When the boron–oxygen complex (B_Si–O_i) in diamond cubic silicon (charge -1, C1 but nearly Cs symmetry, local vibrational mode: the 3rd highest of 5) is calculated with HSE06 at r²SCAN's lattice, the harmonic vibrational frequency (64-site supercell, single k-point) is 655 cm^-1.